The (010) surface of CaAg3Ga3 [P21/m] (8.7 Å film) was studied in vdW-DF-C09 (remark: doubtful: it includes the strain energy of another functional's geometry), where its surface energy equals 1.07 J/m².